Computed values

crystal	case	theory	remark	log10 of the reverse rate constant in s⁻¹ (250 °C)
clean (110) facet of W	reaction Si(OH)(OtBu)3 → Si(OtBu)3* + OH* (Si(OH)(OtBu)3 = tris(tert-butoxy)(hydroxy)silane) at a full inhibitor layer of (dimethylamino)trimethylsilane (bound by SiMe3(NMe2) → SiC5H14N* + ½ H2; 2.0 per nm²), 1.48 nm² periodic slab, gas held at 10 Pa	transition-state theory on optB88-vdW//r²SCAN+rVV10	not checked against measurements; a product has no bond to the surface, and might desorb; an unconfirmed saddle; its electronic state is in doubt; other bonds change too; with estimated vibrations	-15.9